Calculated properties

Calculations on TiC(100) (Fm-3m) grown on CaCN2(11-20) (R-3m), coincidence cell 2 with r²SCAN+rVV10 (remark: this method failed a lab check: work of separation) yield a work of interfacial separation of 0.801 J/m2.